Simulation summary

compound, symmetry, case, theory, remark, result, measured
Ir(111) surface alloy with 25 at.% Au in the outermost layer, -, -, DFT-PBEsol, the added element's arrangement is assumed, work function 5.54 eV, -
(211)-oriented tetragonal Al3Ti surface, "I4/mmm, #139", "outer planes as cut: Al/Ti/Al/Al at depths of 0.0/0.4/0.8/1.3 Å, axes: 3.8 × 3.8 × 8.6 Å", r2SCAN+rVV10//rev-vdW-DF2, not checked against measurements, work function 3.96 eV, -
(101)-oriented tetragonal NbAl3 surface, "I4/mmm, #139", "outer planes as cut: Al/Al/Al/Nb at depths of 0.0/0.9/1.8/2.6 Å, axes: 3.8 × 3.8 × 8.6 Å", rev-vdW-DF2, not checked against measurements, work function 4.75 eV, -
(523)-oriented cubic Mo surface, "Im-3m, #229", "vicinal to (211), no surface reconstruction", RPBE on rescaled PBEsol geometries, not checked against measurements, work function 3.97 eV, "Mo (Im-3m): work function = 4.37 eV (polycrystal, industrial wire)"
(102)-oriented orthorhombic PtSi surface, "Pnma, #62", "outer planes as cut: Pt/Pt/Si/Pt at depths of 0.0/0.6/1.2/1.3 Å, axes: 5.7 × 3.6 × 6.0 Å", r2SCAN+rVV10//rev-vdW-DF2, not checked against measurements, work function 4.73 eV, PtSi (Pnma): work function = 5.4 eV (300 K)
ScSi, Cmcm, "(111) surface, outer planes as cut: Si/Sc/Sc/Si at depths of 0.0/0.1/0.7/0.9 Å, axes: 4.0 × 9.9 × 3.7 Å", r2SCAN+rVV10//rev-vdW-DF2, not checked against measurements, work function 4.16 eV, -
(001)-oriented tetragonal VAl3 surface, "I4/mmm, #139", "D022 structure, 16.5 Å slab, relaxed in the 1×1 cell, cut between atomic planes 2.06 Å apart, with Al outermost on one side and V and Al on the other", DFT-r2SCAN, r2SCAN probably overstates the clean faces' magnetism, work function (on the side cut with Al outermost) 4.20 eV; work function (on the side cut with V and Al outermost) 4.38 eV, -
(10-10)-oriented hexagonal TaSi2 surface, "P6_422, #181", outer planes as cut: Si2/Si/Ta2/Si at depths of 0.0/0.7/1.4/2.2 Å, RPBE//rev-vdW-DF2, not checked against measurements, work function 4.38 eV, TaSi2 (P6222): work function = 4.71 eV (298 K)
cubic Fe, "Im-3m, #229", "(110) cleavage with Sn replacing Fe atoms at the fracture plane, Sn at the cleaved surface after relaxation, Sn areal density 4.55 nm⁻², i.e. 1 per 4 in-plane primitive cells, uncharged cell, interlayer spacing 1.97 Å at the cut", DFT-PBEsol, -, work function (of the face with Sn) 4.43 eV, -
Co(0001) with a 0.25 ML carbon adlayer, -, -, RPBE, the added element's arrangement is assumed, work function 5.33 eV, -
cubic Cu, "Fm-3m, #225", "(11 -1 1)-oriented surface, vicinal to (100), no surface reconstruction", r2SCAN+rVV10 on rescaled PBEsol geometries, not checked against measurements, work function 4.57 eV, -
(112)-oriented tetragonal MoSi2 surface, "I4/mmm, #139", "outer planes as cut: Si/Si/Mo/Si at depths of 0.0/0.7/1.3/2.0 Å, axes: 3.2 × 3.2 × 7.9 Å", optB88-vdW//rev-vdW-DF2, not checked against measurements, work function 4.64 eV, MoSi2 (I4/mmm): work function = 4.73 eV